DFT results

amorphous CaMgSi2O6, reaction Si-O + NH3 → Si-NH2 + H-O of one molecule with one Si-O bond, at one 1.6 Å bond picked as typical, with the attacked Si bonded to 4 O, and the leaving O to 1 Si, 1 Mg and 1 Ca at angles of 118° and 144° to the bond by transition-state theory on r²SCAN+rVV10 (remark: not checked against measurements; a learned potential made the glass; other bonds change too; the search is unsure in glasses with a metal; includes the molecule's move from another atom, where it may react more easily; leaves out any barrier to the bond's final parting; no tunnelling or back reaction) -> log10 of the rate constant in s⁻¹ (once the molecule is beside the bond, 400 °C) 2.8, log10 of the rate constant in s⁻¹ (once the molecule is beside the bond, 900 °C) 7.4
outward diffusion of H at the Si-terminated hexagonal MoSi2(10-11) surface, 1.4 H atoms/nm², from its most stable site up to 2.15 Å deep to that on the surface, no tunneling by BEEF-vdW + harmonic transition-state theory on rescaled rev-vdW-DF2 geometries and vibrations (remark: not checked against measurements; almost no barrier, so only a formal rate) -> log10 of the rate constant in s⁻¹ (200 °C) 13.0, log10 of the rate constant in s⁻¹ (300 °C) 13.1, log10 of the rate constant in s⁻¹ (400 °C) 13.1
inward H transport at the spin-polarized, ferromagnetic Co(0001) surface, the most weakly bound atom of an adsorbed layer of 14.7 H atoms/nm² (7 per cell), with the others left on the surface, from its most stable site on the surface to that up to 2.15 Å deep, no tunneling by r²SCAN+rVV10 + harmonic transition-state theory on rescaled rev-vdW-DF2 geometries and vibrations (remark: not checked against measurements; the saddle leads to a state with another adatom moved) -> log10 of the rate constant in s⁻¹ (200 °C) 3.4, log10 of the rate constant in s⁻¹ (300 °C) 5.1, log10 of the rate constant in s⁻¹ (400 °C) 6.3
N diffusion toward the bulk at the Pt(111) surface, the most weakly bound atom of an adsorbed layer of 10.6 N atoms/nm² (5 per cell), with the others left on the surface, from its most stable site on the surface to that up to 2.15 Å deep by r²SCAN+rVV10 + harmonic transition-state theory on rescaled rev-vdW-DF2 geometries and vibrations (remark: not checked against measurements; metastable, as a structure with two adatoms bonded lies lower) -> log10 of the rate constant in s⁻¹ (200 °C) -4.5, log10 of the rate constant in s⁻¹ (300 °C) -1.4, log10 of the rate constant in s⁻¹ (400 °C) 0.7
N out-diffusion at the stepped Rh(211) surface, the most weakly bound atom of an adsorbed layer of 5.6 N atoms/nm² (4 per cell), with the others left on the surface, from its most stable site up to 2.15 Å deep to that on the surface by rev-vdW-DF2 + harmonic transition-state theory (remark: not checked against measurements) -> log10 of the rate constant in s⁻¹ (200 °C) 10.6, log10 of the rate constant in s⁻¹ (300 °C) 11.1, log10 of the rate constant in s⁻¹ (400 °C) 11.4
inward carbon diffusion at Al3Ti(110) (Al-terminated), 1.4 C atoms/nm², from its most stable site up to 2.15 Å deep to that 2.15 to 5 Å deep by BEEF-vdW + harmonic transition-state theory on rescaled rev-vdW-DF2 geometries and vibrations (remark: not checked against measurements; a whole plane shifted sideways, so it may depend on the slab's size) -> log10 of the rate constant in s⁻¹ (200 °C) -9.1, log10 of the rate constant in s⁻¹ (300 °C) -5.2, log10 of the rate constant in s⁻¹ (400 °C) -2.5
amorphous SnO2, reaction Sn-O + H2O → Sn-OH + H-O of one molecule with one Sn-O bond, at one 2.04 Å bond picked as typical, with the attacked Sn bonded to 7 O, and the leaving O to 3 Sn at angles of 109° and 133° to the bond by transition-state theory on r²SCAN+rVV10 (remark: not checked against measurements; a learned potential made the glass; other bonds change too; may be several orders of magnitude too high; the search is unsure in glasses with a metal; includes the molecule's move from another atom, where it may react more easily; rough, as the saddle's unstable mode wasn't resolved; no tunnelling or back reaction) -> log10 of the rate constant in s⁻¹ (once the molecule is beside the bond, 25 °C) -15.1
outward migration of oxygen at Cu(111), the most weakly bound atom of an adsorbed layer of 5.9 O atoms/nm² (3 per cell), with the others left on the surface, from its most stable site up to 2.15 Å deep to that on the surface by rev-vdW-DF2 + harmonic transition-state theory (remark: not checked against measurements; a host atom moved far off its site; rough, as the saddle is mainly a motion of other atoms; the saddle leads to a state with another adatom moved) -> log10 of the rate constant in s⁻¹ (200 °C) 9.7, log10 of the rate constant in s⁻¹ (300 °C) 10.2, log10 of the rate constant in s⁻¹ (400 °C) 10.6
inward O diffusion at stepped Ir(211), the most weakly bound atom of an adsorbed layer of 5.5 O atoms/nm² (4 per cell), with the others left on the surface, from its most stable site on the surface to that up to 2.15 Å deep by r²SCAN+rVV10 + harmonic transition-state theory on rescaled rev-vdW-DF2 geometries and vibrations (remark: not checked against measurements; the highest saddle may be that of a move along the surface; rough, as the saddle is mainly a motion of other atoms; the saddle leads to a state with a displaced host atom) -> log10 of the rate constant in s⁻¹ (200 °C) -10.0, log10 of the rate constant in s⁻¹ (300 °C) -6.1, log10 of the rate constant in s⁻¹ (400 °C) -3.3
amorphous Al2SiO5, reaction Si-O + H2 → Si-H + H-O of one molecule with one Si-O bond, at one 1.61 Å bond picked as typical, with the attacked Si bonded to 4 O, and the leaving O to 2 Si at an angle of 144° to the bond by transition-state theory on r²SCAN+rVV10 (remark: not checked against measurements; a learned potential made the glass; other bonds change too; the search is unsure in glasses with a metal; no tunnelling or back reaction) -> log10 of the rate constant in s⁻¹ (once the molecule is beside the bond, 400 °C) -9.3, log10 of the rate per bond in s⁻¹ (in equilibrium with the gas at 1 bar, 400 °C) -13.8, log10 of the rate constant in s⁻¹ (once the molecule is beside the bond, 900 °C) -0.5, log10 of the rate per bond in s⁻¹ (in equilibrium with the gas at 1 bar, 900 °C) -5.1
outward diffusion of B at the Si-terminated tetragonal WSi2(112) surface, 1.2 B atoms/nm², from its most stable site up to 2.15 Å deep to that on the surface by RPBE + harmonic transition-state theory on rescaled rev-vdW-DF2 geometries and vibrations (remark: not checked against measurements) -> log10 of the rate constant in s⁻¹ (200 °C) 6.0, log10 of the rate constant in s⁻¹ (300 °C) 7.3, log10 of the rate constant in s⁻¹ (400 °C) 8.2
outward migration of boron at Nb(110), 1.6 B atoms/nm², from its most stable site 2.15 to 4.3 Å deep to that up to 2.15 Å deep by BEEF-vdW + harmonic transition-state theory on rescaled rev-vdW-DF2 geometries and vibrations (remark: not checked against measurements) -> log10 of the rate constant in s⁻¹ (200 °C) 1.1, log10 of the rate constant in s⁻¹ (300 °C) 3.2, log10 of the rate constant in s⁻¹ (400 °C) 4.7
non-crystalline Y2O3, reaction Y-O + H2 → Y-H + H-O of one molecule with one Y-O bond, at one 2.32 Å bond picked for a low transition state, with the attacked Y bonded to 6 O, and the leaving O to 3 Y at angles of 96° and 131° to the bond by transition-state theory on r²SCAN+rVV10 (remark: not checked against measurements; a learned potential made the glass; other bonds change too; the search is unsure in glasses with a metal; includes the molecule's move from another atom, where it may react more easily; no tunnelling or back reaction) -> log10 of the rate constant in s⁻¹ (once the molecule is beside the bond, 400 °C) 12.4, log10 of the rate constant in s⁻¹ (once the molecule is beside the bond, 900 °C) 12.5
inward hopping of O atoms at the NiSi(010) surface with Ni/Si termination, axes b < a < c, the most weakly bound atom of an adsorbed layer of 10.4 O atoms/nm² (6 per cell), with the others left on the surface, from its most stable site up to 2.15 Å deep to that 2.15 to 4.3 Å deep by rev-vdW-DF2 + harmonic transition-state theory (remark: not checked against measurements; a whole plane shifted sideways, so it may depend on the slab's size; metastable, as a structure with another adatom moved lies lower) -> log10 of the rate constant in s⁻¹ (200 °C) -8.4, log10 of the rate constant in s⁻¹ (300 °C) -4.7, log10 of the rate constant in s⁻¹ (400 °C) -2.1
non-crystalline Ga2O3, reaction Ga-O + H2 → Ga-H + H-O of one molecule with one Ga-O bond, at one 1.92 Å bond picked as typical, with the attacked Ga bonded to 5 O, and the leaving O to 3 Ga at angles of 113° and 115° to the bond by transition-state theory on r²SCAN+rVV10 (remark: not checked against measurements; a learned potential made the glass; the search is unsure in glasses with a metal; reducing the cations instead may be far more favourable; a higher saddle may lie on the way; no tunnelling or back reaction) -> log10 of the rate constant in s⁻¹ (once the molecule is beside the bond, 400 °C) 1.6, log10 of the rate per bond in s⁻¹ (in equilibrium with the gas at 1 bar, 400 °C) -10.1, log10 of the rate constant in s⁻¹ (once the molecule is beside the bond, 900 °C) 6.3, log10 of the rate per bond in s⁻¹ (in equilibrium with the gas at 1 bar, 900 °C) -2.9
H migration toward the surface in a ferromagnetic Ni(100) slab, 1.8 H atoms/nm², from its most stable site up to 2.15 Å deep to that on the surface, no tunneling by r²SCAN+rVV10 + harmonic transition-state theory on rescaled rev-vdW-DF2 geometries and vibrations (remark: the same calculation in rev-vdW-DF2 missed its lab check) -> log10 of the rate constant in s⁻¹ (200 °C) 8.8, log10 of the rate constant in s⁻¹ (300 °C) 9.5, log10 of the rate constant in s⁻¹ (400 °C) 10.1
inward hopping of S atoms at the CoAl(110) surface with Al/Co termination, 1.5 S atoms/nm², from its most stable site on the surface to that 2.15 to 4.3 Å deep by BEEF-vdW + harmonic transition-state theory on rescaled rev-vdW-DF2 geometries and vibrations (remark: not checked against measurements; the saddle leads to a state with a displaced host atom) -> log10 of the rate constant in s⁻¹ (200 °C) -70.8, log10 of the rate constant in s⁻¹ (300 °C) -56.3, log10 of the rate constant in s⁻¹ (400 °C) -46.2
borophosphosilicate glass (Si28B6P4O75, B:P:Si = 3:2:14), reaction Si-O + HCl → Si-Cl + H-O of one molecule with one Si-O bond, at one 1.6 Å bond picked as typical, with the attacked Si bonded to 4 O, and the leaving O to 2 Si at an angle of 138° to the bond by transition-state theory on r²SCAN+rVV10 (remark: not checked against measurements; the glass is a bond-switching model; may be several orders of magnitude too high; rough, as the saddle's unstable mode wasn't resolved; the attacked bond doesn't fully break; no tunnelling or back reaction) -> log10 of the rate constant in s⁻¹ (once the molecule is beside the bond, 25 °C) -21.7, log10 of the rate per bond in s⁻¹ (in equilibrium with the gas at 1 bar, 25 °C) -22.1
diffusion of subsurface S toward the Si/Ti-terminated Ti5Si3(0001) surface, 2.1 S atoms/nm², from its most stable site up to 2.15 Å deep to that on the surface by RPBE + harmonic transition-state theory on rescaled rev-vdW-DF2 geometries and vibrations (remark: not checked against measurements) -> log10 of the rate constant in s⁻¹ (200 °C) -13.7, log10 of the rate constant in s⁻¹ (300 °C) -9.1, log10 of the rate constant in s⁻¹ (400 °C) -5.8
Cl diffusion toward the bulk at the Mo(111) surface, 1.9 Cl atoms/nm², from its most stable site on the surface to that 2.15 to 4.3 Å deep by rev-vdW-DF2 + harmonic transition-state theory (remark: not checked against measurements; the saddle leads to a state with a displaced host atom) -> log10 of the rate constant in s⁻¹ (200 °C) -79.4, log10 of the rate constant in s⁻¹ (300 °C) -63.6, log10 of the rate constant in s⁻¹ (400 °C) -52.4
outward diffusion of O at the Al/Ir-terminated IrAl(110) surface, the most weakly bound atom of an adsorbed layer of 5.9 O atoms/nm² (3 per cell), with the others left on the surface, from its most stable site up to 2.15 Å deep to that on the surface by BEEF-vdW + harmonic transition-state theory on rescaled rev-vdW-DF2 geometries and vibrations (remark: not checked against measurements; metastable, as a structure with another adatom moved lies lower; rough, as the saddle is mainly a motion of other atoms; the saddle leads to a state with another adatom moved) -> log10 of the rate constant in s⁻¹ (200 °C) 12.5, log10 of the rate constant in s⁻¹ (300 °C) 12.6, log10 of the rate constant in s⁻¹ (400 °C) 12.7
non-crystalline TiSi2O6, reaction Ti-O + NH3 → Ti-NH2 + H-O of one molecule with one Ti-O bond, at one 2.18 Å bond picked for a low product, with the attacked Ti bonded to 6 O, and the leaving O to 3 Ti at angles of 92° and 98° to the bond by transition-state theory on r²SCAN+rVV10 (remark: not checked against measurements; a learned potential made the glass; other bonds change too; the search is unsure in glasses with a metal; includes the molecule's move from another atom, where it may react more easily; no tunnelling or back reaction) -> log10 of the rate constant in s⁻¹ (once the molecule is beside the bond, 400 °C) 5.0, log10 of the rate constant in s⁻¹ (once the molecule is beside the bond, 900 °C) 8.3
amorphous In2O3, reaction In-O + H2 → In-H + H-O of one molecule with one In-O bond, at one 2.23 Å bond picked as typical, with the attacked In bonded to 6 O, and the leaving O to 4 In at angles of 101°, 103° and 114° to the bond by transition-state theory on r²SCAN+rVV10 (remark: not checked against measurements; a learned potential made the glass; other bonds change too; may be several orders of magnitude too high; the search is unsure in glasses with a metal; reducing the cations instead may be far more favourable; rough, as the saddle's unstable mode wasn't resolved; no tunnelling or back reaction) -> log10 of the rate constant in s⁻¹ (once the molecule is beside the bond, 25 °C) 2.8, log10 of the rate per bond in s⁻¹ (in equilibrium with the gas at 1 bar, 25 °C) -25.7
inward diffusion of S at the Si-terminated IrSi(011) surface, axes b < a < c, 1.3 S atoms/nm², from its most stable site up to 2.15 Å deep to that 2.15 to 4.3 Å deep by rev-vdW-DF2 + harmonic transition-state theory (remark: not checked against measurements; metastable, as a structure with a displaced host atom lies over 1 eV lower; a whole plane shifted sideways, so it may depend on the slab's size) -> log10 of the rate constant in s⁻¹ (200 °C) 0.2, log10 of the rate constant in s⁻¹ (300 °C) 2.5, log10 of the rate constant in s⁻¹ (400 °C) 4.1